Calculated properties

Compound & Symmetry & Case & Theory & Remark & Result \\
\hline
ZnCdTe$_2$ & R3m, No. 160 & (0001)-plane biaxial strain: -1.2% & WC & - & hole effective mass (harmonic mean over directions) 0.135 m₀ \\
rock-salt MgS & Fm-3m & - & GLLB-SC & - & hole effective mass (harmonic mean over directions) 0.578 m₀ \\
B$_3$NP$_2$ & P3m1, No. 156 & - & DFT (PBE) & - & hole effective mass (harmonic mean over directions) 0.356 m₀; arithmetic mean of the Voigt and Reuss shear moduli 144.6 GPa; E$_{VRH}$ 346.0 GPa; elastic stiffness coefficient c$_{11}$ 368.6 GPa; elastic stiffness coefficient c$_{12}$ 121.3 GPa \\
Ge$_2$As$_2$Te$_5$ & P$\bar{3}$m1, No. 164 & +2% [11$\bar{2}$0] uniaxial strain & GLLB-SC & - & hole effective mass (harmonic mean over directions) 0.127 m₀ \\
SnZrPb$_2$O$_6$ & P4/mmm, No. 123 & - & r2SCAN meta-GGA & doubtful & hole effective mass (harmonic mean over directions) 1.639 m₀ \\
melilite-type MgSr$_2$Ge$_2$O$_7$ & - & uniaxial [001] strain of +1%, laterally clamped & DFT (PBEsol) & doubtful & hole effective mass (harmonic mean over directions) 5.662 m₀ \\
KCsCl$_2$ & Cmcm, No. 63 & - & DFT-LDA & doubtful & hole effective mass (harmonic mean over directions) 2.553 m₀ \\
spinel WNa$_2$O$_4$ & - & (001)-plane biaxial strain: +2.4% & DFT (PBE) & - & hole effective mass (harmonic mean over directions) 4.410 m₀; strain energy E$_s$ 4.265 meV per atom; mean in-plane stress (negative in compression) 2.043 GPa \\